DFT results

GaF3(01-12) at its sixfold site, reaction Ga* + F* + Hacac(g) → Ga(acac)* + HF(g) at a top Ga atom (originally bonded to 6 F), 2.01 nm² cell by ωB97M-V//r²SCAN+rVV10 (remark: not checked against measurements) → ligand uptake energy (negative = exothermic) -1.33 eV
bare a-HfO2 slab, reaction Hf(Me2amd)2* + H(Me2amd)(g) → Hf(Me2amd)3* + H* (on O) (Me2amd = N,N'-dimethylacetamidinate) at a top Hf atom (originally bonded to 5 O), 1.19 nm² surface cell by HSE06-D3(BJ)//r²SCAN+rVV10 (remark: not checked against measurements; a state may be metastable; crowded by its periodic images; one patch of a glass that a learned potential made; the last uptake includes an O atom's return to its site) → ligand uptake energy (negative = exothermic) -1.02 eV
(100) AgCl, reaction Ag* + Cl* + Hacac(g) → Ag(acac)* + HCl(g) at a top Ag atom (originally bonded to 4 Cl), 1.81 nm² surface cell by HSE06-D3(BJ)//r²SCAN+rVV10 (remark: not checked against measurements; the whole slab distorted, so it may not be the real surface) → ligand uptake energy (negative = exothermic) 0.98 eV
β-ZrF4(-111), reaction Zr(acac)2* + F* + Sn(acac)2(g) → Zr(acac)3* + SnF(acac)(g) at a top Zr atom (originally bonded to 6 F), 1.80 nm² cell by r²SCAN+rVV10 (remark: not checked against measurements) → ligand uptake energy (negative = exothermic) -0.15 eV
surface-fluorinated α-Al2O3(0001), 15.3 F nm⁻², reaction Al* + F* + CF3COOH(g) → Al(CF3COO)* + HF(g) at a top Al atom (originally bonded to 3 O and 3 F), 1.37 nm² surface cell by rev-vdW-DF2//r²SCAN+rVV10 (remark: not checked against measurements) → ligand uptake energy (negative = exothermic) 0.87 eV
fivefold site on the (100) surface of ScF3, reaction ScBr* + F* + HBr(g) → ScBr2* + HF(g) at a top Sc atom (originally bonded to 5 F), 1.62 nm² surface cell by RPBE//r²SCAN+rVV10 (remark: not checked against measurements; a state may be metastable) → ligand uptake energy (negative = exothermic) 0.66 eV
amorphous-phase HfF4, reaction Hf(CH3)2* + F* + Al(CH3)3(g) → Hf(CH3)3* + AlF(CH3)2(g) at a top Hf atom (originally bonded to 6 F), 1.39 nm² surface cell by HSE06-D3(BJ)//r²SCAN+rVV10 (remark: not checked against measurements; one site of one small amorphous model) → ligand uptake energy (negative = exothermic) 0.75 eV
(0001) LaF3, reaction La(acac)* + F* + Sn(acac)2(g) → La(acac)2* + SnF(acac)(g) at a top La atom (originally bonded to 9 F), 1.33 nm² surface cell by RPBE//r²SCAN+rVV10 (remark: not checked against measurements; a state may be metastable) → ligand uptake energy (negative = exothermic) 0.54 eV
(100) HfF4, reaction HfI2* + F* + SiI4(g) → HfI3* + SiFI3(g) at a top Hf atom (originally bonded to 6 F), 1.52 nm² surface cell by ωB97M-V//r²SCAN+rVV10 (remark: not checked against measurements; a state may be metastable) → ligand uptake energy (negative = exothermic) 0.37 eV
fluorinated (10-10)-oriented wurtzite ZnO, fluorine areal density 11.9×10¹⁴ cm⁻², reaction Zn* + F* + HI(g) → ZnI* + HF(g) at a top Zn atom (originally bonded to 4 F and 1 O), 1.34 nm² surface cell by r²SCAN+rVV10 (remark: not checked against measurements; the surface is metastable, as it has a lower form) → ligand uptake energy (negative = exothermic) -0.89 eV
(110) ZnF2, reaction Zn(OCH3)* + F* + Si(CH3)3(OCH3)(g) → Zn(OCH3)2* + SiF(CH3)3(g) at a top Zn atom (originally bonded to 5 F), 1.65 nm² surface cell by HSE06-D3(BJ)//r²SCAN+rVV10 (remark: not checked against measurements) → ligand uptake energy (negative = exothermic) -0.33 eV
α-AlF3(01-12) with a single AlF3 ad-unit, reaction Al(NMe2)* + F* + Ga(NMe2)3(g) → Al(NMe2)2* + GaF(NMe2)2(g) at the added Al atom (originally bonded to 5 F), 1.92 nm² surface cell by r²SCAN+rVV10 (remark: not checked against measurements) → ligand uptake energy (negative = exothermic) 0.11 eV